Calculated properties

Ag2GeS2Te (Cmc21), +1.5% shear strain between [010] and [001] by hybrid DFT (HSE06) => theoretical smallest direct gap 1.424 eV, energy relative to the unstrained cell 0.282 meV/atom, shear stress 0.237 GPa
Mg2AsP7 (P1), +1% biaxial strain in the (001) plane by hybrid DFT (HSE06) => theoretical smallest direct gap 1.263 eV, energy relative to the unstrained cell 1.445 meV/atom, mean in-plane stress, positive in tension 1.137 GPa
orthorhombic ZnSiN₂, +1% (001) biaxial strain by hybrid DFT (HSE06) => theoretical smallest direct gap 5.123 eV
Cd1 O8 Sn3 Zn1 (#8), uniaxial [010] strain of +0.5% by r²SCAN+D3(BJ)-ATM => theoretical smallest direct gap 1.901 eV
Ba1 O6 Ta2 (#162), +3% biaxial strain parallel to (11-20), zero out-of-plane strain by hybrid DFT (HSE06) => theoretical smallest direct gap 5.837 eV; vs measured: unstrained Ba1 O6 Ta2 (tetragonal, P4/mbm): band gap 3.8 eV
ordered Zn₀.₅Cd₀.₅O (#123), [001] axis strained by +3.6%, remaining dimensions unchanged by hybrid DFT (HSE06) (remark: doubtful) => theoretical smallest direct gap 2.389 eV
C2 F6 S1 (#11), at 4 GPa by HSE06+D3(BJ) => theoretical smallest direct gap 7.021 eV
Ba1 Li2 O4 Ti1 (#121) by hybrid DFT (HSE06) => theoretical smallest direct gap 6.262 eV